Task: estimate the r²SCAN+rVV10//rev-vdW-DF2 result for a CH3CHCH2 adsorbate on γ-phase TiAl(110) with Al termination (remark: the same calculation in rev-vdW-DF2 missed its lab check; the slab's lower magnetic state isn't used).
Answer: adsorption energy, with more negative values meaning stronger binding -0.45 eV and ΔE_form (ref. CH4(g) and H2(g)) 2.72 eV

Task: estimate the rev-vdW-DF2//r²SCAN+rVV10 result for BF3 adsorbed on α-cristobalite SiO2(101) with 4.9 single silanols per nm² (coverage 0.61 per nm², intact) (remark: the same calculation in r2SCAN+rVV10 missed its lab check).
Answer: Ead (negative values indicate attraction to the surface) -0.56 eV

Q: What does rev-vdW-DF2 give for NH3 on Cl/Rh(111) at an Cl precoverage of 4.0 atoms/nm² (1.01 nm² cell) (remark: this method missed its lab check on clean surfaces)?
A: The adsorption energy, with more negative values meaning stronger binding is -1.16 eV and the ΔE_ads relative to the clean surface (positive = weaker adsorption) is -0.02 eV.

Task: estimate the RPBE-D3//r²SCAN+rVV10 result for TaF5 adsorption on OH- and H-covered Si(100)-2×1, one OH and one H per dimer, all OH on the same side of the row (coverage 0.85 per nm², intact) (remark: not checked against measurements; counts from the monomer, though the vapour can be largely dimers).
Answer: Ead (negative values indicate attraction to the surface) -1.12 eV

Q: What does rev-vdW-DF2//r²SCAN+rVV10 give for Ga(NMe2)3 adsorbed on hydroxylated β-Ga2O3(010), with 5.8 terminal OH and 5.8 bridging OH per nm² (coverage 0.73 per nm², intact) (remark: not checked against measurements; counts from the monomer, though the vapour can be largely dimers; at best metastable, as a reacted form is lower in r2SCAN+rVV10)?
A: The Ead (negative values indicate attraction to the surface) is -1.63 eV.

Task: estimate the rev-vdW-DF2 result for H2 adsorbed on Ru(0001) precovered with 1.3 dmbd per nm² (1.59 nm² cell, dmbd: 2,3-dimethylbutadiene) (remark: this method missed its lab check on clean surfaces).
Answer: adsorption energy, with more negative values meaning stronger binding -0.47 eV

Q: What does ωB97M-V//r²SCAN+rVV10 give for SiMe3Cl adsorbed on a free monolayer of MoS2, with one top S in 16 missing (coverage 0.72 per nm², intact) (remark: not checked against measurements)?
A: The Ead (negative values indicate attraction to the surface) is -0.55 eV.

Task: estimate the r²SCAN+rVV10 result for HBr adsorbed on the clean β-Si3N4(0001) surface (coverage 0.67 per nm², intact) (remark: not checked against measurements; the surface is metastable, as it has a lower form; at best metastable, as a reacted form is lower in r2SCAN+rVV10).
Answer: Ead (negative values indicate attraction to the surface) -0.87 eV